DFT results

- the reaction cyclo[C(CH3)CH2CH2CH2CHCH]* → cyclo[C(CH3)CH2CH2CHCHCH]* + H* on Mo(110): RPBE//rev-vdW-DF2 activation energy (E<sub>a</sub>) relative to the adsorbed reactant state 0.34 eV